{"formula": "FrCs3Br4", "sg": "Cmmm", "case": "-2.25% biaxial strain in the (010) plane, other dimensions held", "xc": "r²SCAN", "remark": "without LO-TO splitting", "highest optical phonon frequency at Γ [cm^-1]": 91}
{"formula": "tetragonal Nb5VAl2", "sg": "I4/mmm", "xc": "HSE06", "electronic density of states near the Fermi level (within about 0.4 eV) [states/eV per atom]": 0.518, "Voigt–Reuss–Hill shear modulus [GPa]": 46.82, "Young's modulus (Voigt–Reuss–Hill average) [GPa]": 128.4, "highest phonon frequency at q = 0 for the cell used in the calculation [cm^-1]": 322.5, "mixing energy relative to V3Al and Nb3Al in the P4/mmm structure [meV atom⁻¹]": 21.68, "Poisson's ratio (Voigt–Reuss–Hill average)": 0.371}
{"formula": "tetragonal SrAgSCl", "sg": "P4/nmm", "case": "under uniaxial strain of +2.4% in the [001] direction, other dimensions fixed", "xc": "r²SCAN", "average nearest-neighbor distance [Å]": 2.813, "shortest S–neighbor distance in the first coordination shell [Å]": 2.717, "maximum first-shell bond length around sulfur [Å]": 2.717}
{"formula": "hexagonal Rb2AuCuTe2", "sg": "P-6m2", "xc": "PBEsol", "bulk elastic modulus [GPa]": 32}